Computed values

compound	space group	case	theory	result
Ta2GaGe	P63/mmc	-	WC	density of states within about 0.2 eV of the Fermi level 0.580 states/eV per atom
Ta₃WS₆ (tantalum tungsten sulfide)	R3	+0.8% strain applied along the [11-20] axis	MS-PBEl	density of states within about 0.2 eV of the Fermi level 0.529 states/eV per atom
intermetallic TiWAl₆	C2/m	-	LDA (VWN)	density of states within about 0.2 eV of the Fermi level 0.240 states/eV per atom
intermetallic CoRu₂Cu	P4/mmm	-	LDA	density of states within about 0.2 eV of the Fermi level 1.255 states/eV per atom; mean Fermi velocity 3.208 10⁵ m/s; spin polarisation near the Fermi level -9.49 %; largest spin moment on one atom 0.539 μB
1T-NbS2	P-3m1	-	GFN1-xTB (tight binding)	density of states within about 0.2 eV of the Fermi level 1.103 states/eV per atom; mean Fermi velocity 2.091 10⁵ m/s; shear modulus (Hill average) 32.54 GPa; Young's modulus (Hill average) 85.95 GPa; energy relative to the P63/mmc structure 19.33 meV/atom; Poisson's ratio (Hill average) 0.321
MnFe5Ni2	I4/mmm	-	optPBE-vdW	density of states within about 0.2 eV of the Fermi level 1.465 states/eV per atom; spin polarisation near the Fermi level -31.04 %; largest spin moment on one atom 2.406 μB
Pd₃PtTe₆ (palladium platinum telluride)	R3m	-	LDA	density of states within about 0.2 eV of the Fermi level 0.391 states/eV per atom
intermetallic Cd₆Ni	R-3	-	HSE06	density of states within about 0.2 eV of the Fermi level 0.231 states/eV per atom; shear modulus (Hill average) 10.05 GPa; Young's modulus (Hill average) 28.72 GPa; elastic constant C11 85.38 GPa; elastic constant C12 57.15 GPa; elastic constant C13 50.79 GPa